Q: What does RPBE//rev-vdW-DF2 give for NH2 on Ru(10-15) precovered with C10H14 (p-cymene) at 0.6 per nm² (1.69 nm² cell, cymene: p-cymene) (remark: the same calculation in rev-vdW-DF2 missed its lab check on clean surfaces; the search may have missed a lower arrangement of the layer)?
A: The formation energy (against NH3(g) and H2(g)) is -0.72 eV.

Task: estimate the harmonic transition-state theory on r2SCAN+rVV10//rev-vdW-DF2 result for the reaction Rh(Me-amd)(CO)2* + H* → Rh(CO)2* + HMe-amd* on Rh(111) precovered with 10.2 H per nm² (1.57 nm² cell, HMe-amd: N,N'-dimethylacetamidine, Me-amd: N,N'-dimethylacetamidinate) (remark: the same calculation in rev-vdW-DF2 missed its lab check on clean surfaces' barriers; a ligand is bound by another atom than usual; the barrier may be far too high, as the path may not begin at the reactant's lowest pose; DFT didn't follow the whole path; the slab's lower magnetic state isn't used; may be too fast, as any rise to the separated fragments isn't counted).
Answer: log10 of the forward rate constant in s⁻¹ (200 °C, per site at unit coverages) 0.3, log10 of the forward rate constant in s⁻¹ (300 °C, per site at unit coverages) 2.7 and log10 of the forward rate constant in s⁻¹ (400 °C, per site at unit coverages) 4.3

Q: What does HSE06 hybrid DFT give for F on N's site with added H near the interface of SiO2 on the polar faces of GaN (3.2 Å deep in GaN, interface 1, Ga-face (0001) GaN/SiO2) (remark: one site in one model; not checked against measurements)?
A: The binding energy (positive if bound) relative to interstitial H 4.8 Å into the GaN (Fermi level at mid-gap of GaN) is 0.25 eV and the binding energy (positive if bound) relative to interstitial H 4.8 Å into the GaN (Fermi level at the CBM of GaN) is 1.32 eV.

Q: What does optB86b-vdW give for an In2SSe bilayer of GaSe-type layers in AbbA BccB stacking, the lower layer S-In-In-Se and the upper Se-In-In-S from the bottom (sites labeled bottom to top, uppercase for anions and lowercase for cations) (remark: not checked against measurements)?
A: The computed band gap is 1.13 eV.